r2SCAN+D3(BJ) run on AlAuSe2 (space group I-42d) finished: me* = 0.10 m_e
LDA run on ordered LiInSe1.5Te0.5 (space group C2) finished: me* = 0.20 m_e
optB88-vdW run on Sn4PN7 (space group R3) finished: me* = 0.40 m_e
PBEsol run on Ti4PbO9 (space group C2) finished: me* = 3.89 m_e
LMBJ run on ordered Mg0.25Cd0.25Zn0.5Te0.5S0.5 (space group P2) finished: me* = 0.25 m_e
PBEsol run on B7N5P2 (space group I-4m2) finished: me* = 0.81 m_e
PBEsol run on Li2CsAs (space group R-3m) finished: me* = 0.20 m_e
mBEEF run on Sr2CdPbS4 (space group P2/m) finished: me* = 0.32 m_e
r2SCAN run on ordered GaTa0.5Nb0.5O4 (space group Cmmm) finished: me* = 0.70 m_e
HSE06 run on Zn2HfSnO6 (space group R3) finished: me* = 0.32 m_e
BLYP run on Sn2BaTe3 (space group P-3m1) finished: me* = 0.19 m_e
PBEsol run on ordered Mg0.75Hg0.25S (space group P-43m) finished: me* = 0.20 m_e
r2SCAN run on Y2MgGeO6 (space group R-3) finished: me* = 2.41 m_e
PBEsol run on ZnMg5S2Te4 (space group P3m1) finished: me* = 0.19 m_e
r2SCAN+D3(BJ)-ATM run on ordered Mg0.4Cd0.4Zn0.2S (space group Cm) finished: me* = 0.23 m_e
LDA run on TlTaF6 (space group Fm-3m) finished: me* = 2.54 m_e
r2SCAN-L run on Ga2GeTe (space group I-42d) finished: me* = 0.03 m_e
PBEsol run on Sn3P4 (space group P-43m) finished: me* = 0.28 m_e
MS1 run on SrAg2Se2 (space group P-3m1) finished: me* = 0.12 m_e
mTASK run on Ca4AsSe2Cl (space group I4/mmm) (remark: doubtful) finished: me* = 0.44 m_e
mTASK run on CsAlC2O6 (space group R-3) (remark: doubtful) finished: me* = 1.77 m_e
PBEsol run on ScY3Ga2N6 (space group P3m1) finished: me* = 0.20 m_e
TASK run on BaCdPH (space group P63mc) finished: me* = 0.38 m_e
AM05 run on Al2ScF9 (space group P-3m1) (remark: doubtful) finished: me* = 7.70 m_e
SOGGA run on MgLiAgTiSe4 (space group I-4) finished: me* = 0.78 m_e
r2SCAN+rVV10 run on Ga2SrH6 (space group R3m) finished: me* = 0.58 m_e
HSE06 run on Hf2CN4 (space group P-3m1) finished: me* = 0.88 m_e
PBEsol run on BiSrCaAsO6 (space group R3) finished: me* = 0.51 m_e
r2SCAN run on GaSbSSe3 (space group P1) finished: me* = 0.77 m_e
PBEsol run on CuFrS (space group Cmcm) finished: me* = 0.39 m_e
optB88-vdW run on W2MoN6 (space group C222) finished: me* = 0.25 m_e
PBEsol run on Hg2Zn3PbS5Se (space group Cm) finished: me* = 0.18 m_e